Computed values

LAK on r2SCAN geometries predicts that InAs (F-43m) with S on 3.7% of the As sites (6.6×10²⁰ cm⁻³) (periodic array of neutral dopants, at the undoped r2SCAN+rVV10 lattice, no spin-orbit coupling) (remark: the same calculation in HSE06 missed its lab check; the Fermi level is uncertain; the sampled k-points may miss some valleys) has a Fermi level position with respect to the valence band edge (EF − Ev) of 1.772 eV and an energy upshift ΔE of the fundamental absorption edge of 1.303 eV.
r2SCAN + defect scattering theory gives interstitial N in W5Si3 [I4/mcm] (remark: not checked against measurements; spin-orbit coupling would change it) an average residual resistivity per at.% over crystal directions, dilute limit of 39.9 μΩ cm per at.%, a specific residual resistivity along the a axis (dilute limit) of 38.8 μΩ cm per at.% and a c-axis residual resistivity per atomic percent in the dilute limit of 42.1 μΩ cm per at.%.
DD-RSH-CAM predicts that the B_O defect in corundum (alumina) has a nearest-neighbor B-Al distance (charge state -2) of 1.91 Å, a distance of the B atom from the lattice site, charge -2 of 0.05 Å, a nearest-neighbor B-Al distance (charge state -3) of 1.87 Å and a distance of the B atom from the lattice site, charge -3 of 0.04 Å.
DFT-r2SCAN gives F on O's site next to N on O's site in Si2N2O [Cmc21] (charge 0, Cs symmetry, local vibrational mode: the 2nd highest of 2, in a phonon gap) (remark: its lab check passed, but had no case like this; may lie within the host's longitudinal optical band) a ν_harm of 800 cm^-1 and a harmonic vibrational frequency with the defect's ¹⁴N replaced by ¹⁵N of 796 cm^-1.